formula, space group, case, method, remark, result
4H-silicon carbide, -, "magnesium–chlorine complex (Mg_Si–Cl_C), 4H polytype, charge 0, spin 1/2, on the hexagonal site of C and the quasi-cubic site of Si, about C1 symmetry, nucleus: Si with 3 C at 1.83 Å, 1 Cl at 2.47 Å and 3 Si at 2.61 to 2.64 Å, with the most spin", r²SCAN on HSE06 geometries, -, Voronoi spin population of the atom 0.325 electrons
zirconium silicate, "I41/amd, tetragonal", "aluminum-for-silicon substitution (Al_Si), charge 0, spin 1/2, about Cs symmetry, nucleus: Al with 4 O at 1.70 to 1.82 Å, part of the defect, 1.82 Å from the atom with the most spin", r²SCAN on HSE06 geometries, "a lower, rearranged state exists", Voronoi spin population of the atom -0.009 electrons
c-silicon, -, "vacancy–tellurium complex (V_Si–Te_Si), charge 0, spin 1, about C3v symmetry, nucleus: Te with 3 Si at 2.60 Å, part of the defect, 3.53 Å from the atom with the most spin", PBEsol on HSE06 geometries, the ground state is unsure, Voronoi spin population of the atom 0.030 electrons
monoclinic hafnium oxide, -, "zirconium–scandium complex (Zr_Hf–Sc_Hf), charge 0, spin 1/2, about C1 symmetry, nucleus: Hf with 7 O at 2.03 to 2.21 Å, 2.14 Å from the atom with the most spin", PBEsol on HSE06 geometries, -, Voronoi spin population of the atom -0.010 electrons
zincblende indium phosphide, "F-43m, cubic", "phosphorus–carbon complex (P_In–C_P), charge 0, spin 1/2, about Cs symmetry, nucleus: P with 1 C at 1.79 Å and 2 P at 2.37 to 2.38 Å, part of the defect, 2.6 Å from the atom with the most spin", r²SCAN on HSE06 geometries, -, Voronoi spin population of the atom 0.167 electrons
hexagonal lanthanum oxide, -, "titanium-for-lanthanum substitution (Ti_La), charge 0, spin 1/2, about Cs symmetry, nucleus: La with 7 O at 2.34 to 2.77 Å, 3.44 Å from the atom with the most spin", DD-PBE0 on HSE06 geometries, -, Voronoi spin population of the atom 0.005 electrons
monoclinic ZrO2, P21/c, "Cl on O's site next to interstitial F, charge -1, spin 1/2, on the O site with 3 Zr at a mean 2.09 Å, about C1 symmetry, nucleus: Zr with 7 O at 2.04 to 2.35 Å and 1 Cl at 3.26 Å, 4.01 Å from the atom with the most spin", HSE06 hybrid DFT, -, Voronoi spin population of the atom 0.026 electrons; s-orbital spin population in the atom's PAW sphere 0.002 electrons; integrated d spin density inside the atomic PAW sphere 0.019 electrons
HZO, "Pc, monoclinic", "yttrium–nitrogen complex (Y_Zr–N_O), polar orthorhombic phase, Hf and Zr in alternate (001) planes, charge +3, spin 1/2, on the O site with 1 Hf and 2 Zr at a mean 2.11 Å, about C1 symmetry, nucleus: Y with 7 O at 2.09 to 2.77 Å and 1 N at 2.35 Å, part of the defect, 2.35 Å from the atom with the most spin", PBEsol on HSE06 geometries, -, Voronoi spin population of the atom 0.024 electrons
zircon-type hafnium silicate, -, "yttrium–boron complex (Y_Hf–B_Si), charge -1, spin 1/2, about Cs symmetry, nucleus: Si with 4 O at 1.62 to 1.63 Å, 4.84 Å from the atom with the most spin", r²SCAN on HSE06 geometries, -, Voronoi spin population of the atom 0.000 electrons
C, Fd-3m, "B on C's site next to Be on C's site, charge 0, spin 1/2, about Cs symmetry, nucleus: C with 3 C at 1.50 to 1.52 Å and 1 Be at 1.68 Å, with the most spin", r²SCAN on HSE06 geometries, probably depends on the cell's size, Voronoi spin population of the atom 0.181 electrons
cassiterite (tin dioxide), -, "ruthenium-for-tin substitution (Ru_Sn), charge 0, spin 1, about D2h symmetry, nucleus: Ru with 6 O at 1.98 to 2.01 Å, part of the defect and with the most spin", DD-PBE0 on HSE06 geometries, -, Voronoi spin population of the atom 1.562 electrons
corundum (alumina), -, "manganese-for-aluminum substitution (Mn_Al), charge +1, spin 3/2, about C3 symmetry, nucleus: Mn with 6 O at 1.87 to 1.92 Å, part of the defect and with the most spin", DD-PBE0 on HSE06 geometries, -, Voronoi spin population of the atom 2.994 electrons
wurtzite gallium nitride, "P63mc, hexagonal", "silicon–iron complex (Si_Ga–Fe_Ga), charge +1, spin 5/2, about C1 symmetry, nucleus: Fe with 4 N at 1.95 to 2.03 Å, part of the defect and with the most spin", DD-PBE0 on HSE06 geometries, -, Voronoi spin population of the atom 4.074 electrons
zinc-blende GaAs, F-43m, "Ag on Ga's site, charge -1, spin 1/2, about C1 symmetry, nucleus: Ag with 4 As at 2.51 to 2.55 Å, part of the defect, 2.55 Å from the atom with the most spin", HSE06 hybrid DFT, sensitive to the k-mesh, Voronoi spin population of the atom 0.135 electrons; s-orbital spin population in the atom's PAW sphere -0.002 electrons; Np↑ − Np↓ in the atom's PAW sphere 0.012 electrons; integrated d spin density inside the atomic PAW sphere 0.081 electrons